Simulation summary

At the MS1 level, O(Cl) in Rb2AgCoCl6 (Fm-3m) (1 in 24) (remark: doubtful: the run may have ended in a false, metastable or unconverged electronic or spin state) shows a computed E_LUMO − E_HOMO of 0.000 eV.